First-principles data

Crystal; Symmetry; Theory; Result
monoclinic Ag1 Cu1 O8 Re2; C2/m; r2SCAN+rVV10; "Re–O nearest-neighbor distance 1.73 Å; Cu–O nearest-neighbor distance 2.00 Å; Ag–O nearest-neighbor distance 2.09 Å"
orthorhombic Cs5 F2 Nb1 O4; Amm2; DFT-r2SCAN; r²SCAN energy gap without spin-orbit interaction 4.31 eV
V3Te4; C2/m; DFT-r2SCAN; "product of resistivity and electron mean free path along the least favourable axis 60.7 ×10⁻¹⁶ Ω m²; current spin polarization 84 %"
orthorhombic Ge2 Ir2 Ta1; Pnnm; DFT-r2SCAN; "plasma energy 1.87 eV; rms band velocity at the Fermi level 2.11 ×10⁵ m/s; electrical resistivity times electron MFP 38.1 ×10⁻¹⁶ Ω m²; minimum plasma energy ħω_p 0.73 eV; Drude plasma energy (maximum over directions) 2.95 eV; ρ × λ (best axis) 18.4 ×10⁻¹⁶ Ω m²"
monoclinic Dy2 Hg1 O4; C2/m; DFT-r2SCAN; "DOS effective mass md* of the conduction band 1.4 m_e; effective density of states in the conduction band at 300 K 4e+19 cm⁻³; energy of the next conduction band above the lowest one 1.59 eV; hole mass 3.3 m_e; hole DOS effective mass 7.4 m_e; NV (300 K) 5.1e+20 cm⁻³"
tetragonal C2 Ca11 N10; P4_2/mnm; DFT-r2SCAN; "G-modulus 31.6 GPa; elastic modulus 83.3 GPa; Poisson's ratio 0.32; ρ 2.68 g/cm³; incompressibility K 75.4 GPa; universal anisotropic index 0.78"
triclinic In2 Mn1 S1 Se3; P1; r2SCAN+rVV10 shifted to the HSE06 gap; "calculated optical absorption onset relative to Eg 0.11 eV; absorption threshold for vertical transitions at α = 10 μm⁻¹ 3.03 eV; direct contribution to the absorption coefficient at 589 nm 0.00 per μm; ideal solar conversion efficiency of a 0.5 micron thick PV cell without phonon-assisted absorption 17.8 %"
orthorhombic Al9 Cu4 Y11; Cmmm; DFT-r2SCAN; "plasma energy 2.67 eV; rms band velocity at the Fermi level 3.03 ×10⁵ m/s; electrical resistivity times electron MFP 23.3 ×10⁻¹⁶ Ω m²; minimum plasma energy ħω_p 1.68 eV; Drude plasma energy (maximum over directions) 3.83 eV; ρ × λ (best axis) 12.3 ×10⁻¹⁶ Ω m²"